compound	case	theory	remark	quadrupole interaction constant eQV_zz/h for zirconium-91 [MHz]	local spin population from Voronoi analysis [electrons]
baddeleyite (zirconium dioxide)	lanthanum-niobium pair (La$_{Zr}$–Nb$_{Zr}$), charge +1, spin 1/2, about C1 symmetry, nucleus: Zr with 7 O at 2.03 to 2.32 Å, 2.23 Å from the atom with the most spin	PBEsol on HSE06 geometries	a lower, rearranged state exists	25.1	0.005